Simulation summary

When a (100)-oriented Ti3W4 surface (Fmm2) (7.9 Å thick layer) is calculated with r2SCAN+rVV10, the D(E) averaged from about 0.2 eV below to about 0.2 eV above EF is 1.099 states/eV per atom.

When a (001) film of Zr3As2 (about 10 Å thick, with Ta for the outermost Zr) is calculated with WC, the D(E) averaged from about 0.2 eV below to about 0.2 eV above EF is 0.792 states/eV per atom.

When NiAu2Zn3 (P4/mmm) is calculated with PET-OMat-S (machine-learned potential) (remark: without LO-TO splitting), the highest phonon wavenumber at q = 0 (without LO–TO splitting) is 203 cm^-1.

When Bi substituting for Mg in MgIn2SnAs4 (I-42m) (substituted fraction x = 1/5) is calculated with GGA-PBEsol, the substitutional energy is 2.5 eV.